formula & space group & functional & theoretical E$_{g}$ [eV] \\
\hline
InGa2Al3P6 & P3m1 & LDA (VWN) & 1.02 \\
Ir$_{7}$NiTa$_{4}$ & C2/m & optB86b-vdW & 0.00 \\